## argon diffusion along the Σ5 (310)[001] symmetric tilt grain boundary in fcc rhodium
RPBE results
remark: the same calculation in r2SCAN missed its lab check
segregation energy from the energetically most favorable site in bulk rhodium (negative if exothermic): -2.08 eV